Calculations on gallium-site sodium in α-Ga2O3 in R-3c (defects of charge -2 at 1×10²⁰ cm⁻³, no scattering by free electrons or holes, mean over crystal directions) with r2SCAN + T-matrix and Boltzmann transport (remark: this method missed its lab check on dopants that give free carriers; the defect's scattering is probably a little low) yield a lattice thermal conductivity at 300 K (with only the defect's force-constant change) of 15.0 W/(m K).

Calculations on phosphorus-site antimony in zinc-blende BP (charge-neutral) with HSE06 (partly with r2SCAN force constants) + T-matrix and Boltzmann transport (remark: the same calculation in r2SCAN missed its lab check) yield a lattice thermal conductivity at 300 K (1e17 defects/cm³) of 528 W/(m K), a lattice thermal conductivity at 300 K (1e18 defects/cm³) of 483 W/(m K), a lattice thermal conductivity at 300 K (1e19 defects/cm³) of 350 W/(m K), a lattice thermal conductivity at 300 K (1e20 defects/cm³) of 164 W/(m K) and a lattice thermal conductivity at 300 K (1e21 defects/cm³) of 50.6 W/(m K).

With HSE06 (partly with r2SCAN force constants) + T-matrix and Boltzmann transport, we obtain for carbon-site vanadium in 3C-CSi in F-43m (q = +3, V relaxed off-site to a vacancy–interstitial-like geometry, no electron–phonon scattering, defect density 1e20 cm⁻³) (remark: the same calculation in r2SCAN missed its lab check on dopants that give free carriers; the defect's scattering is probably a little low; may not be converged in the phonon mesh) a lattice thermal conductivity at 300 K (free paths limited by boundaries to 20 nm) of 24.9 W/(m K), a lattice thermal conductivity at 300 K (free paths limited by boundaries to 100 nm) of 46.0 W/(m K) and a lattice thermal conductivity at 300 K (free paths limited by boundaries to 1000 nm) of 71.8 W/(m K).

Calculations on substitutional lead in diamond cubic Si (charge-neutral) with r2SCAN + T-matrix and Boltzmann transport (remark: this method missed its lab check) yield a lattice thermal conductivity at 300 K (1e17 defects/cm³) of 162 W/(m K), a lattice thermal conductivity at 300 K (1e18 defects/cm³) of 152 W/(m K), a lattice thermal conductivity at 300 K (1e19 defects/cm³) of 120 W/(m K) and a lattice thermal conductivity at 300 K (1e20 defects/cm³) of 59.2 W/(m K).

Calculations on O on P's site in zinc-blende AlP in F-43m (charge +1, O relaxed off the site, no free-carrier scattering, 1e20 defects/cm³) with HSE06 (partly with r2SCAN force constants) + T-matrix and Boltzmann transport (remark: the same calculation in r2SCAN missed its lab check on dopants that give free carriers) yield a lattice thermal conductivity at 300 K (with only the defect's mass change) of 94.6 W/(m K).

Calculations on gallium-site phosphorus in zinc-blende AsGa in F-43m (net charge +1, 1 unpaired e⁻, 1E20 defects/cc, free-carrier scattering omitted) with r2SCAN + T-matrix and Boltzmann transport (remark: this method missed its lab check on dopants that give free carriers; the defect's scattering is probably a little low; leaves out scattering by the defect's spin or reorientation) yield a lattice thermal conductivity at 300 K (free paths limited by boundaries to 20 nm) of 5.17 W/(m K), a lattice thermal conductivity at 300 K (free paths limited by boundaries to 100 nm) of 8.98 W/(m K) and a lattice thermal conductivity at 300 K (free paths limited by boundaries to 1000 nm) of 12.8 W/(m K).

With PBEsol (partly with r2SCAN force constants) + T-matrix and Boltzmann transport, we obtain for indium-site erbium in GaInO4Zn in R3m (direction-averaged, ordered cell, neutral charge state, n_def = 1×10^20 cm^-3) (remark: the same calculation in r2SCAN missed its lab check; the real, disordered material conducts heat much less well) a lattice thermal conductivity at 300 K (free paths limited by boundaries to 20 nm) of 5.13 W/(m K), a lattice thermal conductivity at 300 K (free paths limited by boundaries to 100 nm) of 8.87 W/(m K) and a lattice thermal conductivity at 300 K (free paths limited by boundaries to 1000 nm) of 14.8 W/(m K).

Calculations on indium-site calcium in zinc-blende AsIn in F-43m (q = -1, without phonon-carrier scattering) with HSE06 (partly with r2SCAN force constants) + T-matrix and Boltzmann transport (remark: the same calculation in r2SCAN missed its lab check on dopants that give free carriers; the defect's scattering is probably a little low) yield a lattice thermal conductivity at 300 K (1e17 defects/cm³) of 27.2 W/(m K), a lattice thermal conductivity at 300 K (1e18 defects/cm³) of 26.4 W/(m K), a lattice thermal conductivity at 300 K (1e19 defects/cm³) of 22.0 W/(m K), a lattice thermal conductivity at 300 K (1e20 defects/cm³) of 12.9 W/(m K) and a lattice thermal conductivity at 300 K (1e21 defects/cm³) of 5.79 W/(m K).

Calculations on substitutional sulfur in diamond-cubic Ge in Fd-3m (+1 charge state with 1 unpaired e⁻, excluding scattering by free carriers) with HSE06 (partly with r2SCAN force constants) + T-matrix and Boltzmann transport (remark: the same calculation in r2SCAN missed its lab check on dopants that give free carriers; leaves out scattering by the defect's spin or reorientation; from a small supercell, whose images affect the defect strongly) yield a lattice thermal conductivity at 300 K (1e17 defects/cm³) of 66.3 W/(m K), a lattice thermal conductivity at 300 K (1e18 defects/cm³) of 65.1 W/(m K), a lattice thermal conductivity at 300 K (1e19 defects/cm³) of 56.7 W/(m K), a lattice thermal conductivity at 300 K (1e20 defects/cm³) of 33.3 W/(m K) and a lattice thermal conductivity at 300 K (1e21 defects/cm³) of 11.7 W/(m K).

With PBEsol (partly with r2SCAN force constants) + T-matrix and Boltzmann transport, we obtain for Ta on In's site in zinc-blende InP in F-43m (charge +2, no free-carrier scattering, 1e20 defects/cm³) (remark: the same calculation in r2SCAN missed its lab check on dopants that give free carriers; the defect's scattering is probably a little low; from a small supercell, whose images affect the defect strongly) a lattice thermal conductivity at 300 K (free paths limited by boundaries to 20 nm) of 3.22 W/(m K), a lattice thermal conductivity at 300 K (free paths limited by boundaries to 100 nm) of 6.42 W/(m K) and a lattice thermal conductivity at 300 K (free paths limited by boundaries to 1000 nm) of 11.8 W/(m K).

Calculations on Si on Al's site in α-Al2O3 in R-3c (charge +1, no free-carrier scattering, 1e20 defects/cm³) with r2SCAN + T-matrix and Boltzmann transport (remark: this method missed its lab check on dopants that give free carriers; the defect's scattering is probably a little low) yield a lattice thermal conductivity at 300 K (perpendicular to c) of 37.5 W/(m K) and a lattice thermal conductivity at 300 K (along c) of 39.2 W/(m K).

With PBEsol (partly with r2SCAN force constants) + T-matrix and Boltzmann transport, we obtain for Mo on Ga's site in zinc-blende GaP in F-43m (charge -1, no free-carrier scattering, 1e20 defects/cm³) (remark: the same calculation in r2SCAN missed its lab check on dopants that give free carriers; the defect's scattering is probably a little low; from a small supercell, whose images affect the defect strongly) a lattice thermal conductivity at 300 K (with only the defect's force-constant change) of 68.8 W/(m K).